Calculated properties

Calculations on Pa₃P₄ in No. 220 with DFT (r2SCAN) yield a states at the Fermi level of 1.37 per eV per atom.
Calculations on Ba2AgGe3 in Fmmm with DFT (r2SCAN) yield a states at the Fermi level of 0.17 per eV per atom.